First-principles data

Q: What does DD-r²SCANH give for the point defect Na_Zn in wurtzite zinc oxide (1 in 18) (remark: doubtful)?
A: The total magnetic moment per cell is 0.250 μB and the largest on-site spin moment is 0.030 μB.

Q: What does DFT (r2SCAN) give for the point defect Sn_I (site 3 of 4) in BaPdI4O12 in P1 (25% Sn)?
A: The total magnetic moment per cell is 1 μB and the largest on-site spin moment is 0.420 μB.

Task: estimate the r²SCAN+rVV10 result for the point defect Cd_Cr in MnCrF5 in C2/c (16.7% Cd).
Answer: total magnetic moment per cell 44 μB and largest on-site spin moment 4.243 μB

Task: estimate the DFT-PBEsol result for the neutral point defect V_Mg (site 2 of 4) in Mg4CdZn3O8 in Pm (32-atom cell).
Answer: total magnetic moment per cell 2 μB and largest on-site spin moment 0.361 μB

Q: What does DFT (LDA) give for the point defect Mo_Ca in CaGa4O7 in C2/c (1 in 4)?
A: The total magnetic moment per cell is 3.911 μB and the largest on-site spin moment is 3.180 μB.

Q: What does r²SCAN+D3(BJ) give for the point defect As_S (site 4 of 4) in Hf2SnS4Se2 in P3m1 (1 in 16) (remark: doubtful: the moment doesn't fit the electron count, so bands are partly filled on this k-mesh)?
A: The total magnetic moment per cell is 0.750 μB and the largest on-site spin moment is 0.240 μB.

Task: estimate the LC-ωPBE result for the point defect N_O (4-fold site) in BaTiAs2O8 in P-3 (1 in 24).
Answer: total magnetic moment per cell 1 μB and largest on-site spin moment 0.588 μB

Task: estimate the r²SCAN-L result for the point defect Si_O in wurtzite beryllium oxide (1 in 24).
Answer: total magnetic moment per cell 2 μB and largest on-site spin moment 0.542 μB

Task: estimate the DFT (r2SCAN) result for the point defect Ga_Fe in LiFeMoO4Cl in P2_1/m (1 in 4).
Answer: total magnetic moment per cell 11 μB and largest on-site spin moment 3.384 μB

Task: estimate the hybrid DFT (HSE06) result for Bi substituting for Cd in K2CaCdSb2 in P-4m2 (1 in 4) (remark: doubtful).
Answer: total magnetic moment per cell 0.239 μB and largest on-site spin moment 0.053 μB

Q: What does DFT (r2SCAN) give for the point defect O_F (site 1 of 3) in NiBiF5 in C2/c (1 in 20) (remark: not the ground state)?
A: The total magnetic moment per cell is 9 μB and the largest on-site spin moment is 1.902 μB.

Q: What does r²SCAN+D3(BJ) give for a neutral Rb-on-Ca antisite in Rb2CaMgBi2 in P-4m2 (24-atom cell)?
A: The total magnetic moment per cell is 1 μB and the largest on-site spin moment is 0.143 μB.